{"compound": "TaMoS3Se", "space_group": "P3m1", "system": "+1% biaxial strain in the (0001) plane", "method": "PBE+D3(BJ)", "cell volume per atom [Å³ per atom]": 18.9}
{"compound": "Gd₃FeTl₁₀", "space_group": "Pmmm, no. 47", "method": "PBE+U", "cell volume per atom [Å³ per atom]": 27.9}